Relaxed structures from a DFT study of W on Si's site at the Si core of the Frank partial of vacancy type in SiC (P63mc)

They can include metastable forms and reference structures, such as a clean host or a free molecule. Learned potentials proposed many of the starting structures, and made any amorphous part.

The defect in the perfect supercell (C384Si383W, net moment 2 μB), relaxed in r2SCAN:
768
Lattice="15.992 -20.1532 0 15.992 20.1532 0 0 0 12.3107" pbc="T T T"
Si 17.77 -17.625 -0.001
C 17.769 -15.732 -0.001
Si 15.991 -15.111 -0.001
C 10.661 -13.227 0
C 15.992 -13.223 0
C 21.324 -13.224 -0.001
Si 14.215 -12.594 0
Si 19.546 -12.594 0
C 8.885 -10.702 0
C 14.215 -10.7 0
C 19.546 -10.7 0
Si 10.662 -10.077 0
Si 15.992 -10.076 0
Si 21.323 -10.077 0
C 10.663 -8.189 0
C 15.992 -8.188 0
C 21.322 -8.189 0
Si 7.112 -7.561 -0.001
Si 12.44 -7.558 0
Si 17.769 -7.557 0
Si 23.099 -7.558 0
C 12.441 -5.663 0
C 17.769 -5.663 0
C 23.098 -5.664 0
Si 10.665 -5.04 0
Si 15.993 -5.039 0
Si 21.321 -5.039 0
Si 26.65 -5.04 0
C 10.667 -3.151 0
C 15.993 -3.151 0
C 21.321 -3.151 0
C 26.647 -3.151 -0.001
Si 8.892 -2.52 -0.001
Si 14.217 -2.52 0
Si 19.545 -2.52 0
Si 24.872 -2.52 0
C 3.56 -0.623 0.001
C 8.888 -0.625 0
C 14.216 -0.625 0
C 19.545 -0.625 0
C 24.874 -0.625 0
Si 5.337 0.001 0
Si 10.664 -0.001 0
Si 15.993 -0.002 0
Si 21.322 -0.001 0
Si 26.651 -0.001 0
C 5.335 1.89 0
C 10.663 1.887 0
C 15.993 1.887 0
C 21.322 1.887 0
C 26.652 1.888 0
Si 7.111 2.52 -0.001
Si 12.44 2.518 0
Si 17.769 2.518 0
Si 23.099 2.518 0
Si 28.429 2.52 -0.001
C 7.109 4.415 0
C 12.439 4.412 0
C 17.769 4.412 0
C 23.099 4.413 0
C 28.43 4.415 0
Si 5.333 5.041 -0.001
Si 10.662 5.036 0
Si 15.992 5.035 0
Si 21.323 5.036 0
Si 26.653 5.038 0
C 10.661 6.924 0
C 15.992 6.924 0
C 21.323 6.925 0
Si 8.884 7.556 0
Si 14.215 7.554 0
Si 19.546 7.555 0
Si 24.877 7.556 0
C 14.214 9.448 0
C 19.547 9.449 0
C 8.884 9.451 0
Si 10.66 10.074 0
Si 15.992 10.071 0
C 10.66 11.963 0
Si 12.436 12.592 0
C 12.436 14.488 -0.001
C 17.77 14.484 -0.001
Si 15.101 -17.625 1.539
C 15.102 -15.732 1.539
Si 13.326 -15.112 1.539
Si 18.659 -15.111 1.539
C 13.326 -13.224 1.539
C 18.658 -13.223 1.539
Si 11.549 -12.595 1.539
Si 16.881 -12.593 1.539
C 11.55 -10.701 1.539
C 16.881 -10.699 1.539
C 22.211 -10.701 1.539
Si 7.997 -10.079 1.539
Si 13.327 -10.077 1.539
Si 18.657 -10.076 1.539
C 7.999 -8.191 1.539
C 13.328 -8.188 1.539
C 18.657 -8.188 1.539
C 23.987 -8.189 1.539
Si 9.775 -7.559 1.539
Si 15.104 -7.557 1.539
Si 20.434 -7.558 1.539
Si 25.763 -7.559 1.539
C 9.778 -5.664 1.539
C 15.105 -5.663 1.539
C 20.434 -5.663 1.539
C 25.763 -5.664 1.539
Si 8.002 -5.041 1.539
Si 13.329 -5.039 1.539
Si 18.657 -5.039 1.539
Si 23.986 -5.04 1.539
C 2.797 -3.199 1.54
C 8.006 -3.152 1.539
C 13.329 -3.151 1.539
C 18.657 -3.151 1.539
C 23.984 -3.151 1.539
C 29.313 -3.15 1.539
Si 6.233 -2.52 1.539
Si 11.553 -2.52 1.539
Si 16.881 -2.52 1.539
Si 22.209 -2.52 1.539
Si 27.534 -2.519 1.539
C 6.224 -0.625 1.539
C 11.552 -0.625 1.539
C 16.881 -0.625 1.539
C 22.21 -0.625 1.539
C 27.54 -0.625 1.539
C 0.889 -0.47 1.538
Si 2.683 0.032 1.538
Si 8.001 -0.001 1.539
Si 13.328 -0.002 1.539
Si 18.657 -0.001 1.539
Si 23.986 -0.001 1.539
Si 29.318 0 1.538
C 2.68 1.915 1.539
C 7.999 1.888 1.539
C 13.328 1.887 1.539
C 18.657 1.887 1.539
C 23.987 1.888 1.539
C 29.318 1.889 1.539
Si 4.452 2.532 1.539
Si 9.775 2.518 1.539
Si 15.104 2.518 1.539
Si 20.434 2.518 1.539
Si 25.764 2.519 1.539
C 4.448 4.423 1.539
C 9.774 4.413 1.539
C 15.104 4.412 1.539
C 20.434 4.412 1.539
C 25.765 4.414 1.539
Si 7.997 5.038 1.539
Si 13.327 5.036 1.539
Si 18.658 5.036 1.539
Si 23.988 5.037 1.539
C 7.996 6.926 1.539
C 13.326 6.924 1.539
C 18.658 6.924 1.539
C 23.988 6.925 1.539
Si 6.22 7.558 1.539
Si 11.549 7.555 1.539
Si 16.881 7.554 1.539
Si 22.212 7.555 1.539
C 11.549 9.45 1.539
C 16.881 9.449 1.539
C 22.212 9.449 1.539
Si 7.995 10.075 1.539
Si 13.325 10.072 1.539
Si 18.659 10.071 1.539
C 13.324 11.96 1.539
C 18.661 11.96 1.539
Si 15.101 12.588 1.539
Si 20.444 12.582 1.539
C 15.101 14.483 1.539
C 20.457 14.469 1.539
Si 13.324 15.113 1.539
Si 18.683 15.082 1.539
W 16.882 17.649 1.54
Si 15.983 -20.122 3.09
C 15.985 -18.238 3.089
Si 17.77 -17.625 3.079
C 17.769 -15.732 3.079
Si 15.991 -15.111 3.079
C 10.661 -13.227 3.078
C 15.992 -13.223 3.078
C 21.324 -13.224 3.079
Si 14.215 -12.594 3.078
Si 19.546 -12.594 3.078
C 8.885 -10.702 3.078
C 14.215 -10.7 3.078
C 19.546 -10.7 3.078
Si 10.662 -10.077 3.078
Si 15.992 -10.076 3.078
Si 21.323 -10.077 3.078
C 10.663 -8.189 3.078
C 15.992 -8.188 3.078
C 21.322 -8.189 3.078
Si 7.112 -7.561 3.079
Si 12.44 -7.558 3.078
Si 17.769 -7.557 3.078
Si 23.099 -7.558 3.078
C 7.116 -5.667 3.079
C 12.441 -5.663 3.078
C 17.769 -5.663 3.078
C 23.098 -5.664 3.078
Si 5.341 -5.044 3.08
Si 10.665 -5.04 3.078
Si 15.993 -5.039 3.078
Si 21.321 -5.039 3.078
Si 26.65 -5.04 3.078
C 5.362 -3.154 3.089
C 10.667 -3.151 3.078
C 15.993 -3.151 3.078
C 21.321 -3.151 3.078
C 26.647 -3.151 3.079
Si 3.593 -2.521 3.093
Si 8.892 -2.52 3.079
Si 14.217 -2.52 3.078
Si 19.545 -2.52 3.078
Si 24.872 -2.52 3.078
C 3.56 -0.623 3.077
C 8.888 -0.625 3.078
C 14.216 -0.625 3.078
C 19.545 -0.625 3.078
C 24.874 -0.625 3.078
C 30.204 -0.623 3.081
Si 5.337 0.001 3.078
Si 10.664 -0.001 3.078
Si 15.993 -0.002 3.078
Si 21.322 -0.001 3.078
Si 26.651 -0.001 3.078
C 5.335 1.891 3.078
C 10.663 1.887 3.078
C 15.993 1.887 3.078
C 21.322 1.887 3.078
C 26.652 1.888 3.078
Si 7.111 2.52 3.079
Si 12.44 2.518 3.078
Si 17.769 2.518 3.078
Si 23.099 2.518 3.078
Si 28.429 2.52 3.078
C 7.109 4.415 3.078
C 12.439 4.412 3.078
C 17.769 4.412 3.078
C 23.099 4.413 3.078
C 28.43 4.415 3.078
Si 5.333 5.041 3.079
Si 10.662 5.036 3.078
Si 15.992 5.035 3.078
Si 21.323 5.036 3.078
Si 26.653 5.038 3.078
C 10.661 6.924 3.078
C 15.992 6.924 3.078
C 21.323 6.925 3.078
Si 8.884 7.556 3.078
Si 14.215 7.554 3.078
Si 19.546 7.555 3.078
Si 24.877 7.556 3.078
C 14.214 9.448 3.078
C 19.547 9.449 3.078
C 8.884 9.451 3.078
Si 10.66 10.074 3.078
Si 15.992 10.071 3.078
Si 21.325 10.071 3.079
C 10.66 11.963 3.078
C 15.991 11.959 3.079
C 21.327 11.958 3.081
Si 12.436 12.592 3.078
Si 17.77 12.588 3.079
C 12.436 14.488 3.078
C 17.77 14.484 3.079
Si 15.979 15.08 3.097
Si 14.182 17.632 3.1
C 15.927 16.953 3.186
Si 15.098 -17.62 4.623
C 15.1 -15.729 4.62
Si 13.324 -15.111 4.618
Si 18.658 -15.112 4.617
C 13.326 -13.224 4.617
C 18.658 -13.224 4.617
Si 11.549 -12.595 4.617
Si 16.881 -12.593 4.617
C 11.55 -10.7 4.617
C 16.881 -10.699 4.617
C 22.211 -10.701 4.617
Si 7.997 -10.079 4.617
Si 13.327 -10.077 4.617
Si 18.657 -10.076 4.617
C 7.999 -8.191 4.618
C 13.328 -8.188 4.617
C 18.657 -8.188 4.617
C 23.987 -8.19 4.617
Si 9.775 -7.559 4.617
Si 15.104 -7.557 4.617
Si 20.434 -7.558 4.617
Si 25.763 -7.559 4.617
C 9.778 -5.664 4.618
C 15.105 -5.663 4.617
C 20.433 -5.663 4.616
C 25.762 -5.665 4.616
Si 8.002 -5.04 4.618
Si 13.329 -5.039 4.617
Si 18.657 -5.039 4.616
Si 23.985 -5.04 4.616
C 8.009 -3.152 4.621
C 13.33 -3.151 4.617
C 18.657 -3.151 4.616
C 23.984 -3.151 4.616
C 29.293 -3.155 4.633
C 2.668 -3.149 4.618
Si 6.236 -2.52 4.624
Si 11.554 -2.52 4.617
Si 16.881 -2.52 4.616
Si 22.208 -2.52 4.616
Si 27.526 -2.52 4.624
C 0.886 -0.623 4.618
C 6.224 -0.624 4.618
C 11.552 -0.625 4.617
C 16.881 -0.625 4.616
C 22.209 -0.625 4.616
C 27.537 -0.625 4.618
Si 2.666 0 4.616
Si 8 -0.001 4.617
Si 13.329 -0.002 4.617
Si 18.657 -0.001 4.616
Si 23.986 -0.001 4.617
Si 29.314 0.001 4.619
C 2.665 1.889 4.616
C 7.999 1.888 4.617
C 13.328 1.887 4.617
C 18.657 1.887 4.616
C 23.987 1.888 4.616
C 29.316 1.891 4.619
Si 4.443 2.52 4.616
Si 9.775 2.518 4.617
Si 15.104 2.518 4.617
Si 20.434 2.518 4.616
Si 25.764 2.519 4.617
C 4.443 4.415 4.616
C 9.774 4.413 4.617
C 15.104 4.412 4.617
C 20.434 4.412 4.617
C 25.765 4.414 4.617
Si 7.997 5.037 4.617
Si 13.327 5.035 4.617
Si 18.658 5.036 4.617
Si 23.988 5.037 4.617
C 7.996 6.926 4.617
C 13.326 6.924 4.617
C 18.658 6.924 4.617
C 23.988 6.925 4.617
Si 6.22 7.558 4.617
Si 11.549 7.554 4.617
Si 16.881 7.554 4.617
Si 22.212 7.555 4.617
C 11.548 9.448 4.617
C 16.881 9.448 4.617
C 22.213 9.449 4.618
Si 7.995 10.075 4.617
Si 13.324 10.07 4.617
Si 18.658 10.072 4.617
C 13.322 11.956 4.617
C 18.659 11.96 4.618
Si 15.098 12.58 4.623
Si 20.436 12.593 4.617
C 15.091 14.467 4.632
C 20.436 14.489 4.616
Si 13.318 15.108 4.622
Si 18.658 15.113 4.616
Si 16.876 17.633 4.65
Si 15.989 -20.151 6.157
C 15.99 -18.262 6.156
Si 17.768 -17.633 6.155
C 17.768 -15.738 6.155
Si 15.992 -15.111 6.157
C 10.661 -13.227 6.155
C 15.993 -13.223 6.156
C 21.323 -13.227 6.155
Si 14.215 -12.594 6.155
Si 19.546 -12.595 6.156
C 8.885 -10.702 6.156
C 14.216 -10.7 6.155
C 19.546 -10.7 6.155
Si 10.662 -10.077 6.156
Si 15.992 -10.076 6.155
Si 21.322 -10.077 6.155
C 10.663 -8.189 6.156
C 15.992 -8.188 6.155
C 21.322 -8.189 6.155
Si 7.109 -7.559 6.156
Si 12.44 -7.558 6.156
Si 17.769 -7.557 6.155
Si 23.098 -7.558 6.155
C 7.11 -5.664 6.156
C 12.441 -5.663 6.156
C 17.769 -5.663 6.155
C 23.097 -5.664 6.155
Si 5.333 -5.04 6.156
Si 10.665 -5.04 6.156
Si 15.993 -5.039 6.155
Si 21.321 -5.039 6.155
Si 26.647 -5.041 6.157
C 5.336 -3.151 6.157
C 10.668 -3.151 6.157
C 15.993 -3.151 6.155
C 21.32 -3.151 6.155
C 26.64 -3.152 6.159
Si 3.558 -2.519 6.158
Si 8.893 -2.52 6.158
Si 14.218 -2.52 6.155
Si 19.544 -2.52 6.155
Si 24.868 -2.52 6.157
C 3.556 -0.624 6.155
C 8.888 -0.625 6.156
C 14.217 -0.625 6.155
C 19.545 -0.625 6.155
C 24.872 -0.625 6.156
C 30.205 -0.625 6.156
Si 5.333 -0.001 6.156
Si 10.665 -0.001 6.156
Si 15.993 -0.002 6.155
Si 21.321 -0.001 6.155
Si 26.649 0 6.156
C 5.332 1.888 6.155
C 10.663 1.887 6.156
C 15.993 1.887 6.155
C 21.322 1.887 6.155
C 26.651 1.888 6.156
Si 7.109 2.519 6.155
Si 12.44 2.518 6.156
Si 17.769 2.518 6.155
Si 23.098 2.519 6.155
Si 28.427 2.521 6.156
C 7.108 4.413 6.155
C 12.439 4.412 6.155
C 17.769 4.412 6.155
C 23.099 4.413 6.155
C 28.428 4.415 6.156
Si 5.331 5.038 6.155
Si 10.662 5.036 6.156
Si 15.992 5.035 6.155
Si 21.323 5.036 6.155
Si 26.652 5.038 6.156
C 10.661 6.924 6.156
C 15.992 6.923 6.155
C 21.323 6.924 6.156
Si 8.884 7.556 6.156
Si 14.215 7.554 6.155
Si 19.546 7.555 6.156
Si 24.877 7.557 6.156
C 14.215 9.448 6.155
C 19.547 9.45 6.156
C 8.883 9.45 6.156
Si 10.66 10.073 6.155
Si 15.993 10.069 6.157
Si 21.324 10.074 6.156
C 10.658 11.961 6.156
C 15.993 11.956 6.158
C 21.324 11.963 6.156
Si 12.434 12.591 6.156
Si 17.769 12.592 6.156
C 12.43 14.485 6.158
C 17.768 14.488 6.155
Si 15.988 15.108 6.16
C 15.986 16.998 6.175
Si 14.207 17.632 6.16
Si 15.102 -17.631 7.694
C 15.102 -15.737 7.694
Si 13.326 -15.114 7.694
Si 18.657 -15.115 7.694
C 13.327 -13.225 7.694
C 18.658 -13.226 7.694
Si 11.55 -12.595 7.694
Si 16.881 -12.593 7.694
C 11.551 -10.701 7.694
C 16.881 -10.699 7.694
C 22.21 -10.702 7.694
Si 7.997 -10.078 7.694
Si 13.327 -10.077 7.694
Si 18.658 -10.076 7.694
C 7.998 -8.19 7.694
C 13.328 -8.189 7.694
C 18.657 -8.188 7.694
C 23.986 -8.19 7.694
Si 9.775 -7.558 7.694
Si 15.105 -7.557 7.694
Si 20.434 -7.558 7.694
Si 25.762 -7.56 7.694
C 9.776 -5.663 7.694
C 15.105 -5.663 7.694
C 20.433 -5.663 7.694
C 25.759 -5.666 7.694
Si 7.999 -5.04 7.694
Si 13.329 -5.039 7.694
Si 18.657 -5.039 7.694
Si 23.983 -5.04 7.694
C 2.667 -3.151 7.694
C 8.001 -3.151 7.694
C 13.331 -3.151 7.694
C 18.657 -3.151 7.694
C 23.979 -3.151 7.694
C 29.309 -3.154 7.694
Si 6.224 -2.52 7.694
Si 11.556 -2.52 7.694
Si 16.881 -2.52 7.694
Si 22.206 -2.52 7.694
Si 27.533 -2.521 7.694
C 0.888 -0.624 7.694
C 6.222 -0.625 7.694
C 11.553 -0.625 7.694
C 16.881 -0.625 7.694
C 22.208 -0.625 7.694
C 27.538 -0.625 7.694
Si 2.666 0 7.694
Si 7.999 -0.001 7.694
Si 13.329 -0.001 7.694
Si 18.657 -0.001 7.694
Si 23.984 -0.001 7.694
Si 29.315 0 7.694
C 2.665 1.889 7.694
C 7.997 1.887 7.694
C 13.328 1.887 7.694
C 18.657 1.887 7.694
C 23.986 1.888 7.694
C 29.316 1.889 7.694
Si 4.443 2.519 7.694
Si 9.774 2.518 7.694
Si 15.105 2.518 7.694
Si 20.434 2.518 7.694
Si 25.762 2.519 7.694
C 4.442 4.414 7.694
C 9.773 4.413 7.694
C 15.104 4.412 7.694
C 20.434 4.412 7.694
C 25.764 4.414 7.694
Si 7.996 5.037 7.694
Si 13.327 5.035 7.694
Si 18.658 5.035 7.694
Si 23.987 5.037 7.694
C 7.996 6.925 7.694
C 13.327 6.924 7.694
C 18.658 6.924 7.694
C 23.988 6.926 7.694
Si 6.219 7.557 7.694
Si 11.55 7.555 7.694
Si 16.881 7.553 7.694
Si 22.211 7.556 7.694
C 11.549 9.449 7.694
C 16.882 9.446 7.694
C 22.212 9.451 7.694
Si 7.995 10.075 7.694
Si 13.326 10.071 7.694
Si 18.658 10.073 7.694
C 13.325 11.959 7.694
C 18.658 11.962 7.694
Si 15.101 12.589 7.694
Si 20.435 12.594 7.694
C 15.098 14.483 7.694
C 20.435 14.49 7.694
Si 13.321 15.11 7.694
Si 18.657 15.113 7.694
Si 16.879 17.633 7.694
Si 15.989 -20.151 9.231
C 15.99 -18.262 9.232
Si 17.768 -17.633 9.233
C 17.768 -15.738 9.233
Si 15.992 -15.111 9.232
C 10.661 -13.227 9.233
C 15.993 -13.223 9.232
C 21.323 -13.227 9.233
Si 14.215 -12.594 9.233
Si 19.546 -12.595 9.233
C 8.885 -10.702 9.233
C 14.216 -10.7 9.233
C 19.546 -10.7 9.233
Si 10.662 -10.077 9.233
Si 15.992 -10.076 9.233
Si 21.322 -10.077 9.233
C 10.663 -8.189 9.233
C 15.992 -8.188 9.233
C 21.322 -8.189 9.233
Si 7.109 -7.559 9.233
Si 12.44 -7.558 9.233
Si 17.769 -7.557 9.233
Si 23.098 -7.558 9.233
C 7.11 -5.664 9.233
C 12.441 -5.663 9.233
C 17.769 -5.663 9.233
C 23.097 -5.664 9.233
Si 5.333 -5.04 9.233
Si 10.665 -5.04 9.232
Si 15.993 -5.039 9.233
Si 21.321 -5.039 9.233
Si 26.647 -5.041 9.232
C 5.336 -3.151 9.232
C 10.668 -3.151 9.232
C 15.993 -3.151 9.233
C 21.32 -3.151 9.233
C 26.64 -3.152 9.229
Si 3.558 -2.519 9.231
Si 8.893 -2.52 9.231
Si 14.218 -2.52 9.233
Si 19.544 -2.52 9.233
Si 24.868 -2.52 9.231
C 3.555 -0.624 9.233
C 8.888 -0.625 9.232
C 14.217 -0.625 9.233
C 19.545 -0.625 9.233
C 24.872 -0.625 9.232
C 30.204 -0.625 9.232
Si 5.333 -0.001 9.233
Si 10.665 -0.001 9.233
Si 15.993 -0.002 9.233
Si 21.321 -0.001 9.233
Si 26.649 0 9.232
C 5.332 1.888 9.233
C 10.663 1.887 9.233
C 15.993 1.887 9.233
C 21.322 1.887 9.233
C 26.651 1.888 9.232
Si 7.109 2.519 9.233
Si 12.44 2.518 9.233
Si 17.769 2.518 9.233
Si 23.099 2.519 9.233
Si 28.427 2.521 9.232
C 7.108 4.413 9.233
C 12.439 4.412 9.233
C 17.769 4.412 9.233
C 23.099 4.413 9.233
C 28.428 4.415 9.232
Si 5.331 5.038 9.233
Si 10.662 5.036 9.233
Si 15.992 5.035 9.233
Si 21.323 5.036 9.233
Si 26.652 5.038 9.233
C 10.661 6.924 9.233
C 15.992 6.923 9.233
C 21.323 6.924 9.233
Si 8.884 7.556 9.233
Si 14.215 7.554 9.233
Si 19.546 7.555 9.233
Si 24.877 7.557 9.233
C 14.215 9.448 9.233
C 19.547 9.45 9.233
C 8.883 9.45 9.233
Si 10.66 10.073 9.233
Si 15.993 10.069 9.232
Si 21.324 10.074 9.233
C 10.658 11.961 9.233
C 15.993 11.956 9.231
C 21.324 11.963 9.233
Si 12.434 12.591 9.232
Si 17.768 12.592 9.233
C 12.43 14.485 9.23
C 17.767 14.489 9.233
Si 15.988 15.108 9.229
C 15.986 16.998 9.214
Si 14.207 17.632 9.228
Si 16.876 17.632 10.739
Si 15.098 -17.62 10.765
C 15.1 -15.729 10.768
Si 13.324 -15.111 10.771
Si 18.658 -15.112 10.771
C 13.326 -13.224 10.772
C 18.658 -13.224 10.771
Si 11.549 -12.595 10.772
Si 16.881 -12.593 10.772
C 11.55 -10.7 10.772
C 16.881 -10.699 10.772
C 22.211 -10.701 10.771
Si 7.997 -10.079 10.771
Si 13.327 -10.077 10.772
Si 18.657 -10.076 10.772
C 7.999 -8.191 10.771
C 13.328 -8.188 10.772
C 18.657 -8.188 10.772
C 23.987 -8.19 10.772
Si 9.775 -7.559 10.771
Si 15.104 -7.557 10.772
Si 20.434 -7.558 10.772
Si 25.763 -7.559 10.772
C 9.778 -5.664 10.771
C 15.105 -5.663 10.772
C 20.433 -5.663 10.772
C 25.762 -5.664 10.772
Si 8.002 -5.04 10.771
Si 13.329 -5.039 10.772
Si 18.657 -5.039 10.772
Si 23.985 -5.04 10.772
C 8.009 -3.152 10.768
C 13.33 -3.151 10.772
C 18.657 -3.151 10.772
C 23.984 -3.151 10.772
C 29.292 -3.155 10.755
C 2.668 -3.149 10.771
Si 6.236 -2.52 10.765
Si 11.554 -2.52 10.771
Si 16.881 -2.52 10.772
Si 22.208 -2.52 10.772
Si 27.525 -2.52 10.764
C 0.886 -0.623 10.769
C 6.224 -0.624 10.77
C 11.552 -0.625 10.772
C 16.881 -0.625 10.772
C 22.209 -0.625 10.772
C 27.537 -0.625 10.77
Si 2.666 -0.001 10.773
Si 8 -0.001 10.771
Si 13.329 -0.002 10.772
Si 18.657 -0.001 10.772
Si 23.986 -0.001 10.772
Si 29.314 0.001 10.769
C 2.665 1.889 10.773
C 7.999 1.888 10.771
C 13.328 1.887 10.772
C 18.657 1.887 10.772
C 23.987 1.888 10.772
C 29.316 1.891 10.77
Si 4.443 2.52 10.772
Si 9.775 2.518 10.772
Si 15.104 2.518 10.772
Si 20.434 2.518 10.772
Si 25.764 2.519 10.772
C 4.443 4.415 10.772
C 9.774 4.413 10.772
C 15.104 4.412 10.772
C 20.434 4.412 10.772
C 25.765 4.414 10.772
Si 7.997 5.037 10.771
Si 13.327 5.035 10.772
Si 18.658 5.036 10.772
Si 23.988 5.037 10.772
C 7.996 6.926 10.772
C 13.326 6.924 10.772
C 18.658 6.924 10.772
C 23.988 6.925 10.772
Si 6.22 7.558 10.771
Si 11.549 7.554 10.772
Si 16.881 7.554 10.772
Si 22.212 7.555 10.771
C 11.548 9.448 10.772
C 16.881 9.448 10.772
C 22.213 9.449 10.771
Si 7.995 10.075 10.772
Si 13.324 10.07 10.772
Si 18.658 10.072 10.771
C 13.322 11.957 10.771
C 18.659 11.961 10.771
Si 15.098 12.581 10.765
Si 20.436 12.593 10.772
C 15.091 14.468 10.757
C 20.436 14.489 10.773
Si 13.318 15.108 10.767
Si 18.658 15.113 10.772
C 15.926 16.955 12.203
Si 15.984 -20.121 12.297
C 15.985 -18.238 12.299
C 7.116 -5.666 12.309
Si 5.341 -5.044 12.309
C 5.361 -3.154 12.3
Si 3.592 -2.521 12.297
C 30.204 -0.623 12.306
Si 21.325 10.071 12.309
C 15.991 11.959 12.309
C 21.327 11.958 12.308
Si 17.77 12.588 12.309
Si 15.98 15.082 12.292
Si 14.182 17.632 12.288
